DFT results

monoclinic HfO2(-111):S (5.3 S per nm² in place of O, initially bare), recoil ejection of HfS3 from the surface, HfS3 with its shared ligands kicked outward normal to the surface, its Hf bonded to 3 surface O atoms and its S atoms making 5 bonds to surface Hf, Hf 1.44 Å under the uppermost atom, 1.31 nm², 0 K | DFT-r2SCAN | mean length of its Hf-O bonds to the surface (before the kick) 2.11 Å | mean length of its S-Hf bonds to the surface (before the kick) 2.53 Å | mean Hf-S bond length within the group (before the kick) 2.51 Å | total Bader charge of the group (before the kick) -0.91 e | Bader charge of the kicked Hf (before the kick) 2.37 e | mean Bader charge of the Hf bonded to it (before the kick) 2.50 e